Calculated properties

Compound	Space group	Method	Result
AlBiBaO4	P21/m	r²SCAN shifted to the HSE06 gap	refractive index nb at 589 nm 1.93; refractive index for 589 nm light polarised at an angle of 29° to the a-axis 1.94; refractive index at 589 nm at 54° to the c axis 1.98
NbAlCa2O6	C2/m	r2SCAN	energy separation ΔE to the next valence band 0.21 eV
RbTlSnBr4	I4mm	r²SCAN+rVV10	distance to the convex hull 91 meV atom⁻¹; energy of cohesion 2.93 eV/atom; calculated density 4.43 g/cm³; formation energy per atom including spin-orbit coupling -1.106 eV/atom
Sn6CuTi10	P-31m	r2SCAN	DOS at EF with SOC 0.69 per eV per atom
FePO4	Pc	r²SCAN+U	nearest-neighbour P–O distance 1.52 angstrom; nearest-neighbour Fe–O distance 1.85 angstrom
LiScVF6	P42nm	r²SCAN+U	conduction-band effective mass parallel to the ab plane 11 m₀; electron effective mass along the c axis 28 m₀
Rh2MgSc	P4/mmm	r2SCAN	bulk elastic modulus 140 GPa
K2RbAsBr6	R3	r²SCAN+rVV10	volume per atom 36.4 A^3/atom
In8CuLa2	P4/mmm	r2SCAN	11 component of the elastic stiffness tensor in Voigt notation 95.3 GPa; 12 component of the elastic stiffness tensor in Voigt notation 34.4 GPa; 13 component of the elastic stiffness tensor in Voigt notation 39.8 GPa; 33 component of the elastic stiffness tensor in Voigt notation 99.0 GPa; 44 component of the elastic stiffness tensor in Voigt notation 20.6 GPa; 66 component of the elastic stiffness tensor in Voigt notation 35.1 GPa
MoNbBa2O6	Fm-3m	r²SCAN+U	me* 0.69 m₀
C14H20CuN10O8	P-1	r²SCAN+rVV10	mean Bader atomic volume of copper 9.7 Å^3; mean Bader atomic volume of carbon 10.2 Å^3; mean Bader atomic volume of oxygen 16.7 Å^3; mean Bader atomic volume of nitrogen 9.8 Å^3; mean Bader atomic volume of hydrogen 4.7 Å^3
IrPtZn5	P4/mmm	r2SCAN	volume-normalized absorption cross section of a small nanosphere in water (400–700 nm) 20 μm²/μm³; volume-normalized absorption cross section of a small nanosphere in water (700–1350 nm) 4.1 μm²/μm³